## lithium strontium vanadium oxide (Li2Sr3V4O13) (I4/mmm, tetragonal)
r2SCAN results
computed E_CBM − E_VBM over the mesh k-points only (may exceed the true E_g, taken as 0 if below 0.1 eV): 0.00 eV

## calcium manganese gallium oxide (Ca2MnGaO5) (Cc, monoclinic)
PBE+U results
computed E_CBM − E_VBM over the mesh k-points only (may exceed the true E_g, taken as 0 if below 0.1 eV): 0.00 eV

## Rb4Ni6AuSn2 intermetallic (R-3m, rhombohedral)
PBE results
computed E_CBM − E_VBM over the mesh k-points only (may exceed the true E_g, taken as 0 if below 0.1 eV): 0.00 eV

## TbMn2Cu2Al8 intermetallic (C2/m, monoclinic)
PBE results
remark: 4f levels left out
computed E_CBM − E_VBM over the mesh k-points only (may exceed the true E_g, taken as 0 if below 0.1 eV): 0.00 eV

## cesium calcium cobalt fluoride (Cs4CaCo3F12) (P1, triclinic)
PBE+U results
computed E_CBM − E_VBM over the mesh k-points only (may exceed the true E_g, taken as 0 if below 0.1 eV): 3.40 eV

## VNa2O3F (Pnma, orthorhombic)
r2SCAN results
computed E_CBM − E_VBM over the mesh k-points only (may exceed the true E_g, taken as 0 if below 0.1 eV): 3.69 eV

## Sr2Ni2O5 (Pbam)
r2SCAN results
computed E_CBM − E_VBM over the mesh k-points only (may exceed the true E_g, taken as 0 if below 0.1 eV): 0.00 eV

## MgFe2P (Pnma)
PBE results
computed E_CBM − E_VBM over the mesh k-points only (may exceed the true E_g, taken as 0 if below 0.1 eV): 0.00 eV

## calcium cobalt niobium oxide (CaCoNbO5) (C2/c, monoclinic)
r2SCAN results
computed E_CBM − E_VBM over the mesh k-points only (may exceed the true E_g, taken as 0 if below 0.1 eV): 0.57 eV

## Cs4Rb2Co2O5 (C2/m)
r2SCAN results
computed E_CBM − E_VBM over the mesh k-points only (may exceed the true E_g, taken as 0 if below 0.1 eV): 1.22 eV

## BaEuCuSi3 (Fddd)
PBE+U results
computed E_CBM − E_VBM over the mesh k-points only (may exceed the true E_g, taken as 0 if below 0.1 eV): 0.00 eV

## titanium nickel germanide (TiNiGe) (Pnma, orthorhombic)
PBE results
computed E_CBM − E_VBM over the mesh k-points only (may exceed the true E_g, taken as 0 if below 0.1 eV): 0.00 eV

## V2Ru3FeGa2 intermetallic (Pn-3m, cubic)
PBE results
computed E_CBM − E_VBM over the mesh k-points only (may exceed the true E_g, taken as 0 if below 0.1 eV): 0.00 eV

## strontium thallium manganese oxide (Sr3TlMnO6) (C2/c, monoclinic)
r2SCAN results
computed E_CBM − E_VBM over the mesh k-points only (may exceed the true E_g, taken as 0 if below 0.1 eV): 0.35 eV

## praseodymium nickel silicide (Pr3Ni2Si7) (Amm2, orthorhombic)
PBE results
remark: 4f levels left out
computed E_CBM − E_VBM over the mesh k-points only (may exceed the true E_g, taken as 0 if below 0.1 eV): 0.00 eV

## silver iron aluminum oxide (AgFe2Al3O8) (R3m, rhombohedral)
PBE+U results
computed E_CBM − E_VBM over the mesh k-points only (may exceed the true E_g, taken as 0 if below 0.1 eV): 0.44 eV